Calculated properties

compound, symmetry, functional, formation enthalpy [eV per atom]
NiAs-type TiTe, -, GGA-PBEsol, -0.69
ZrMo2SiC4, P3m1, PET-OMAD-S (machine-learned potential), 0.14